With HSE, we obtain for the Ge(Al)-La(Al) complex in corundum (Al2O3) (charge 0, spin 1/2, about C1 symmetry, nucleus: O with 3 Al at 1.84 to 1.98 Å, 1 Ge at 2.15 Å and 1 La at 2.82 Å, 2.15 Å from the atom with the most spin) (remark: this charge is never the stable one) a ¹⁷O principal hyperfine coupling constant (smallest in magnitude) of -119 MHz, a ¹⁷O principal hyperfine coupling constant (middle by magnitude) of -119 MHz, a ¹⁷O A-tensor eigenvalue of largest magnitude of -185 MHz and an A_iso^core(¹⁷O) of 16.5 MHz. With HSE, we obtain for the Ba(Hf)-S(O) complex in monoclinic HfO2 (charge -1, spin 1/2, on the O site with 3 Hf at a mean 2.08 Å, about C1 symmetry, nucleus: O with 3 Hf at 2.10 to 2.15 Å, 2.54 Å from the atom with the most spin) (remark: this charge is never the stable one) a ¹⁷O principal hyperfine coupling constant (smallest in magnitude) of -5.96 MHz, a ¹⁷O principal hyperfine coupling constant (middle by magnitude) of -6.28 MHz, a ¹⁷O A-tensor eigenvalue of largest magnitude of -28.7 MHz and an A_iso^core(¹⁷O) of 6.03 MHz.